[HSE06 on r2SCAN geometries] InGaZnO4 in a low-density amorphous state at 5.24 g/cm³, O atom (bonded to 1 In, 1 Ga and 1 Zn; 2.95 Å from the defect) at an O vacancy holding two H (charge 0; as two H on metals; the missing O was bonded to 2 Ga and 2 Zn; nearest metals Ga at 1.8 Å, Zn at 2.1 Å, Ga at 2.7 Å, Zn at 2.7 Å and Zn at 3.6 Å) (remark: such values missed their lab check; a learned potential made the glass; includes a lasting rearrangement of the glass): quadrupole coupling C_Q of ¹⁷O = 4.95 MHz